formula  space group  functional  remark  hole mass (harmonic mean over directions) [m_e]
ordered In<sub>0.5</sub>GaAl<sub>0.5</sub>O<sub>3</sub>  Cm, no. 8  revPBE  doubtful  4.400